HSE06+SOC run on Rb2ThF6 in P-62m, conduction-band electrons finished: thermopower at 900 K for a doping level of 1e+18 cm⁻³ = -612 uV/K, thermopower at 900 K for a doping level of 1e+19 cm⁻³ = -414 uV/K, thermopower at 900 K for a doping level of 1e+20 cm⁻³ = -223 uV/K, thermopower at 900 K for a doping level of 1e+21 cm⁻³ = -62 uV/K
HSE06+SOC run on CH4CsN3 in Pnma, holes finished: thermopower at 900 K for a doping level of 1e+18 cm⁻³ = 768 uV/K, thermopower at 900 K for a doping level of 1e+19 cm⁻³ = 570 uV/K, thermopower at 900 K for a doping level of 1e+20 cm⁻³ = 371 uV/K, thermopower at 900 K for a doping level of 1e+21 cm⁻³ = 176 uV/K
r²SCAN+SOC run on CaCO3-IIIb, holes finished: thermopower at 900 K for a doping level of 1e+18 cm⁻³ = 797 uV/K, thermopower at 900 K for a doping level of 1e+19 cm⁻³ = 599 uV/K, thermopower at 900 K for a doping level of 1e+20 cm⁻³ = 401 uV/K, thermopower at 900 K for a doping level of 1e+21 cm⁻³ = 203 uV/K
r²SCAN+SOC run on ScPt2Si in Cmcm, conduction-band electrons (remark: The undoped crystal's own electrons and holes change the coefficient by 10 μV/K or more up to 10²¹ per cm³ at 300 K, up to 10²¹ at 600 K and up to 10²¹ at 900 K, and the second set's often at heavier doping and lower temperature too. Those values, of which some even have their sign reversed, hang on the overlap, and on giving electrons and holes the same relaxation time) finished: thermopower at 900 K for a doping level of 1e+18 cm⁻³ = 7 uV/K, thermopower at 900 K for a doping level of 1e+19 cm⁻³ = 7 uV/K, thermopower at 900 K for a doping level of 1e+20 cm⁻³ = 7 uV/K, thermopower at 900 K for a doping level of 1e+21 cm⁻³ = 7 uV/K
HSE06+SOC run on BaAgF5 in P-1, conduction-band electrons (remark: The electrons are so heavy that they may hop rather than move in bands, which the calculation assumes) finished: thermopower at 900 K for a doping level of 1e+18 cm⁻³ = -839 uV/K, thermopower at 900 K for a doping level of 1e+19 cm⁻³ = -641 uV/K, thermopower at 900 K for a doping level of 1e+20 cm⁻³ = -442 uV/K, thermopower at 900 K for a doping level of 1e+21 cm⁻³ = -241 uV/K
r²SCAN+SOC run on CsBr3 in Pnma, holes finished: thermopower at 900 K for a doping level of 1e+18 cm⁻³ = 772 uV/K, thermopower at 900 K for a doping level of 1e+19 cm⁻³ = 574 uV/K, thermopower at 900 K for a doping level of 1e+20 cm⁻³ = 375 uV/K, thermopower at 900 K for a doping level of 1e+21 cm⁻³ = 172 uV/K
HSE06+SOC run on CaSn5Te6 in C2/m, holes finished: thermopower at 900 K for a doping level of 1e+18 cm⁻³ = 219 uV/K, thermopower at 900 K for a doping level of 1e+19 cm⁻³ = 379 uV/K, thermopower at 900 K for a doping level of 1e+20 cm⁻³ = 225 uV/K, thermopower at 900 K for a doping level of 1e+21 cm⁻³ = 88 uV/K
HSE06+SOC run on ZnIn2SnP4 in I-42m, conduction-band electrons finished: thermopower at 900 K for a doping level of 1e+18 cm⁻³ = -386 uV/K, thermopower at 900 K for a doping level of 1e+19 cm⁻³ = -215 uV/K, thermopower at 900 K for a doping level of 1e+20 cm⁻³ = -138 uV/K
r²SCAN+SOC run on LiScS2 in R-3m, holes finished: thermopower at 900 K for a doping level of 1e+18 cm⁻³ = 746 uV/K, thermopower at 900 K for a doping level of 1e+19 cm⁻³ = 548 uV/K, thermopower at 900 K for a doping level of 1e+20 cm⁻³ = 351 uV/K, thermopower at 900 K for a doping level of 1e+21 cm⁻³ = 162 uV/K
HSE06+SOC run on Y3TaO7 in C2221, holes finished: thermopower at 900 K for a doping level of 1e+18 cm⁻³ = 753 uV/K, thermopower at 900 K for a doping level of 1e+19 cm⁻³ = 555 uV/K, thermopower at 900 K for a doping level of 1e+20 cm⁻³ = 358 uV/K, thermopower at 900 K for a doping level of 1e+21 cm⁻³ = 176 uV/K
r²SCAN+SOC run on Ag3TaTe4 in P-43m, electrons (remark: The undoped crystal's own electrons and holes change the coefficient by 10 μV/K or more up to 10¹⁸ per cm³ at 900 K, and the second set's often at heavier doping and lower temperature too. Those values hang on the gap, and on giving electrons and holes the same relaxation time. r2SCAN usually makes a gap too narrow. HSE06 gives these bands a gap of 1.75 eV) finished: thermopower at 900 K for a doping level of 1e+18 cm⁻³ = -714 uV/K, thermopower at 900 K for a doping level of 1e+19 cm⁻³ = -536 uV/K, thermopower at 900 K for a doping level of 1e+20 cm⁻³ = -338 uV/K, thermopower at 900 K for a doping level of 1e+21 cm⁻³ = -146 uV/K
r²SCAN+SOC run on Ga2SiTe in I-42d, electrons (remark: The undoped crystal's own electrons and holes change the coefficient by 10 μV/K or more up to 10¹⁸ per cm³ at 900 K, and the second set's often at heavier doping and lower temperature too. Those values hang on the gap, and on giving electrons and holes the same relaxation time. r2SCAN usually makes a gap too narrow. HSE06 gives these bands a gap of 1.28 eV) finished: thermopower at 900 K for a doping level of 1e+18 cm⁻³ = -636 uV/K, thermopower at 900 K for a doping level of 1e+19 cm⁻³ = -504 uV/K, thermopower at 900 K for a doping level of 1e+20 cm⁻³ = -310 uV/K, thermopower at 900 K for a doping level of 1e+21 cm⁻³ = -138 uV/K